Calculated properties

ScAuIn (space group P6₃/mmc, hexagonal), (101̄0) facet, 8.3 Å film by HSE06 => calculated band gap 0.00 eV
Mg2Zn4SeS4Te (space group Cm) by r2SCAN => conduction-band effective mass 0.19 m0
AlSiP₃ (space group Pnma, orthorhombic), (100) facet, 11.7 Å film by PBEsol (remark: doubtful: the cells may differ in a second way, such as a distortion that only some of them made, so their differences needn't come from the stated change) => ionization potential (IP) 5.15 eV
GaPSe3Te (space group P1), Si substituting for Ga, 1 in 6 by TM (remark: doubtful: it includes the strain energy of another functional's geometry) => energy of substitution 1.23 eV
Ir5Rh2Co7 (space group P3m1) by LDA (remark: doubtful: it includes the strain energy of another functional's geometry) => ΔE_f 0.13 eV atom⁻¹
SrAg3Al2 (space group Cmcm), neutral Ag vacancy (8-fold site), 24-atom cell, from the pure elements by r²SCAN+SOC (remark: doubtful: it includes the strain energy of another functional's geometry) => energy of formation 0.98 eV
W₂Mo₈Cr (space group C2/m, monoclinic), (100) facet, 7.6 Å film by HSE12 => near-Fermi-level density of states (DOS, window half-width ≈ 0.2 eV) 0.552 states/eV per atom
Ti₅In (space group Amm2, orthorhombic) by PBEsol => near-Fermi-level density of states (DOS, window half-width ≈ 0.2 eV) 1.235 states/eV per atom, modulus of rigidity (Hill average) 27.29 GPa, E_Hill 75.94 GPa, VRH Poisson's ratio 0.391, polycrystalline longitudinal sound velocity 5.208 km s⁻¹, polycrystalline shear wave velocity 2.201 km s⁻¹